First-principles data

tetragonal Ti-V-Co compound TiV2Co9 (P4/mmm), Mo_V center, 1 of 8 replaced by DFT (r2SCAN) -> substitutional energy 0.63 eV
hexagonal niobium telluride (Nb3Te4) (P63/m), vanadium atom occupying a Nb lattice site, 1 of 12 replaced by MACE-MPA-0 (machine-learned potential) -> substitutional energy 0.59 eV